| crystal | symmetry | case | functional | remark | result |
|---|---|---|---|---|---|
| Zn<sub>4</sub>FeSc<sub>2</sub>Ge<sub>2</sub> | I4/mmm, no. 139 | (001)-layered antiferromagnetic order | HSE06 | - | electronic density of states near the Fermi level (within about 0.4 eV) 0.289 states/eV per atom; maximum atom-resolved spin moment 2.794 μ_B |
| CuYO<sub>3</sub> | Pm-3m, no. 221 | - | PBEsol+DMFT | - | largest long-lived d-shell local moment in the paramagnetic state 0.091 μ_B; maximum equal-time d-shell moment 0.952 μ_B; quasiparticle mass enhancement 1.292 |
| Au<sub>2</sub>AsSe | R-3m, no. 166 | fixed Au<sub>2</sub>SbSe cell | HSE12s | - | calculated band-gap energy 0.00 eV |
| Hg<sub>2</sub>Ge<sub>2</sub>SeS | P2<sub>1</sub>/m, no. 11 | - | PBEsol | - | V/N 23.7 Å3/atom |
| HfCu<sub>2</sub>Te<sub>3</sub> | C2/m, no. 12 | uniaxial strain ε = -3.6% along [100] | BEEF-vdW | - | strain energy E<sub>s</sub> 8.004 meV/atom; uniaxial stress (tension positive) -2.804 GPa |
| Cu3AgZn2Si2Te8 | C2 | +1% biaxial strain in the (010) plane | GLLB-SC | - | calculated direct band gap 0.698 eV |
| InCdSbSe | R3m, no. 160 | - | r2SCAN | doubtful: the gap is so narrow that the bands may be crossed or inverted | calculated direct band gap 0.109 eV |
| RuMgO<sub>4</sub> | I4<sub>1</sub>/a, no. 88 | - | r2SCAN | - | electronic density of states near the Fermi level (within about 0.4 eV) 0.249 states/eV per atom; electron spin polarization in an energy window around E<sub>F</sub> 59.43 %; maximum atom-resolved spin moment 1.091 μ_B |
| Ag<sub>2</sub>Rh<sub>3</sub> | R-3m, no. 166 | fixed Rh<sub>3</sub>Pd<sub>2</sub> cell | r2SCAN | - | electronic density of states near the Fermi level (within about 0.2 eV) 1.046 states/eV per atom |
| CV2 | P-3m1 | - | v2-sregTM | doubtful: the average over energy may be far from the value at the Fermi level itself, and can even change the other way | electronic density of states near the Fermi level (within about 0.2 eV) 0.450 states/eV per atom |
| CuNCO | R-3, no. 148 | - | r²SCAN+D3(BJ) | - | D<sub>calc</sub> 3.557 g/cm³; average nearest-neighbor distance 1.380 angstrom; unit-cell parameter a 13.67 angstrom; lattice constant c 5.482 angstrom; mean Cu-site bond distance (CN = 2) 1.932 angstrom |
| RuC | Immm | on the lattice of RuB | optB88-vdW | - | electronic density of states near the Fermi level (within about 0.2 eV) 0.870 states/eV per atom; mean magnitude of the group velocity on the Fermi surface 3.320 10⁵ m/s |
| W<sub>3</sub>TaSe<sub>8</sub> | P-6m2, no. 187 | +2% [11-20] uniaxial strain, lateral dimensions fixed | r²SCAN+D3(BJ) | - | electronic density of states near the Fermi level (within about 0.4 eV) 0.198 states/eV per atom; strain energy E<sub>s</sub> 4.649 meV/atom; uniaxial stress (tension positive) 3.602 GPa |
| Hf2Sn3S4Se6 | P3m1 | -1.5% biaxial strain in the (0001) plane | HSE06+D3(BJ) | - | calculated band-gap energy 0.95 eV |
| InAgCoMg | P-42m, no. 111 | - | MACE-MPA-0 (machine-learned potential) | without LO-TO splitting | highest Γ-point phonon frequency 255 1/cm |
| MgHgS2 | Pmc21 | - | SevenNet-l3i5 (machine-learned potential) | - | ΔH<sub>f</sub> -0.76 eV/atom |